Formula & Space group & Case & Functional & Remark & Mean atomic volume [Å³ per atom] \\
\hline
In4S2Se3Te & Pm & at 3 GPa & r²SCAN+D3(BJ) & - & 24 \\
O12Sc6Te & R-3 & at 8 GPa & r²SCAN & - & 11 \\
BaLa2N2O2Sr & R3m & R3m order with 10% unlike pairs & SevenNet-l3i5 (machine-learned potential) & - & 20 \\
B6Ti5 & Cmmm & - & MACE-MPA-0 (machine-learned potential) & - & 10 \\
Cu2FeGa3 & P4/mmm & - & PBEsol & - & 13 \\
B4Cr2V & Immm & - & r²SCAN & - & 8 \\
Cu2HPTe4 & P1 & - & LDA & doubtful & 23 \\
IrSbP & P21/c & +0.8% biaxial strain in the (001) plane & PBEsol & - & 19 \\
As2FeY6 & P-62m & - & LDA & - & 23 \\
Nb6IrCo & I4/mmm & - & PET-OMat-S (machine-learned potential) & - & 17 \\
AlO2SY & P4mm & - & LDA & - & 14 \\
GeIrRu3Si2Zr2 & Amm2 & - & PBEsol & - & 15 \\